[r²SCAN] Sc₉Al₃O₂ (space group P3̄m1, no. 164): G-modulus = 58 GPa, Young's modulus of elasticity = 143 GPa
[r²SCAN] Mg₄B₆O₁₂Te (space group I4̄3m, no. 217): G-modulus = 75 GPa, Young's modulus of elasticity = 196 GPa